Computed values

(11-20) TiTa2NbMo4 surface (space group No. 166), t_film = 9.0 Å / HSE06 (remark: doubtful: it includes the strain energy of another functional's geometry) / surface energy 2.71 J m⁻²
Sc3TaNb2C6 (space group No. 12), neutral Va_C defect (site 2 of 2), 36-atom host supercell / r²SCAN+SOC / N(E) within ~0.4 eV of E_F 0.197 states/eV per atom
orthorhombic platinum silicide, Cu_Pt defect, 6.25% Cu doping / r²SCAN / N(E) within ~0.4 eV of E_F 0.246 states/eV per atom
HfNb5C4 (space group P-1), neutral C vacancy (next to 2 Hf and 4 Nb), 30-atom cell, from the pure elements / rev-vdW-DF2 (remark: doubtful: it includes the strain energy of another functional's geometry) / E_form 1.93 eV
triniobium octabromide, neutral Va_Br defect (site 3 of 4) in a sheet, 33-atom host supercell / PBEsol / N(E) within ~0.4 eV of E_F 0.283 states/eV per atom
BaSrAl4O8 (space group No. 44), neutral H_i defect, 28-atom host supercell / HSE06 / calculated widest band gap in the vicinity of the Fermi level 4.512 eV / calculated E_LUMO − E_HOMO 0.793 eV / net spin magnetization integrated over the cell 1 μB / largest local magnetic moment (spin contribution) 0.107 μB
Zr8C3N2 (space group No. 12), neutral O_i defect, 26-site supercell, all Δμ = 0 relative to the elemental phases / HSE06 (remark: doubtful: it includes the strain energy of another functional's geometry) / E_form -5.60 eV
HfTa2Mn3, (110) film, about 9 Å thick, with Re for the outermost Mn / HSE06 / N(E) within ~0.2 eV of E_F 0.515 states/eV per atom
Pb3SnSSe3 (space group No. 8) / HSE12+SOC / calculated bandgap 0.48 eV
Sr4Cu3Ga (space group No. 25), Sn_Cu defect (site 2 of 3), site fraction 1/12 / r²SCAN / N(E) within ~0.4 eV of E_F 0.624 states/eV per atom
Y2GaSn2 (space group No. 12) / PBEsol / calculated bandgap 0.00 eV
Pd8Zn2P (space group No. 123), Hg_Zn defect, site fraction 1/8 / HSE06 / N(E) within ~0.4 eV of E_F 0.402 states/eV per atom
(110) ordered Zr0.5Ti0.5Fe surface (space group No. 123), t_film = 8.5 Å / HSE12s (remark: doubtful: it includes the strain energy of another functional's geometry) / surface energy 3.01 J m⁻²
BeGaAlSe4 (space group No. 82), Pb_Al defect, site fraction 1/8 / r²SCAN+D3(BJ) (remark: doubtful: it includes the strain energy of another functional's geometry) / ΔE_sub 2.60 eV
MgSn3 (space group No. 139) / r²SCAN / N(E) within ~0.4 eV of E_F 0.473 states/eV per atom
(11-20) B2PSb surface (space group No. 160), t_film = 5.2 Å / LDA (remark: doubtful) / workfunction 5.48 eV
Cd5ZnSe6 (space group P1), neutral Se vacancy (site 4 of 6), 24-atom cell, from the pure elements / HSE06 / E_form 3.16 eV
K3BiAs6Se12 (space group No. 147), neutral Se_As defect, 44-site supercell, all Δμ = 0 relative to the elemental phases / r²SCAN / E_form 1.44 eV
CoNiAs (space group Pnma), (010) surface, 7.0 Å film / LDA (remark: doubtful: it includes the strain energy of another functional's geometry) / surface energy 2.07 J m⁻²
(0001) Cr2Mn surface (space group No. 164), t_film = 12.2 Å / BLYP (remark: doubtful) / workfunction 3.71 eV
(001) lithium hexafluorostannate surface (space group No. 136), t_film = 18.4 Å / LAK / EA 2.88 eV
Ba4BO7 (space group P1), close pair / optB86b-vdW (remark: doubtful: it includes the strain energy of another functional's geometry) / pair binding energy (negative = bound) 4.526 eV
K4Cu2AsSb (space group No. 38), neutral Va_K defect (site 2 of 2), 32-atom host supercell / r²SCAN (remark: doubtful) / net spin magnetization integrated over the cell 0.457 μB / largest local magnetic moment (spin contribution) 0.031 μB
Mg4Zn4S3O2SeTe2 (space group No. 25) / HSE06 (remark: doubtful: it includes the strain energy of another functional's geometry) / ΔE_mix vs. Pmm2 Zn8S3O2SeTe2 and Pmm2 Mg8S3O2SeTe2 8.091 meV atom⁻¹
CaCuAs (space group P31m), neutral Ca vacancy, 27-atom cell, from the pure elements / vdW-DF-C09 (remark: doubtful: it includes the strain energy of another functional's geometry) / E_form 3.97 eV
(100) YNi2Sb2 surface (space group No. 129), t_film = 8.7 Å / r²SCAN / calculated bandgap 0.00 eV
(110) Zr4WZn3 surface (space group No. 123), t_film = 9.5 Å / HSEsol / workfunction 4.31 eV
Ba2ZnAl7 (space group No. 115), neutral Al_i defect, 40-atom host supercell / HSE06 / N(E) within ~0.4 eV of E_F 0.238 states/eV per atom
CaPdPtGe2 (space group P4/nmm) / PBEsol / calculated bandgap 0.00 eV
MgMn2P2O8F2 (space group No. 2), neutral Va_O defect (site 4 of 4), 30-atom host supercell / r²SCAN / maximum host-atom displacement 0.247 angstrom
(110) magnesium peroxide surface (space group No. 205), t_film = 6.8 Å / r²SCAN+D3(BJ)-ATM / surface energy 2.12 J m⁻²
(10-10) TiCu3Al2 surface (space group No. 194), t_film = 7.1 Å / r²SCAN+rVV10 / workfunction 4.41 eV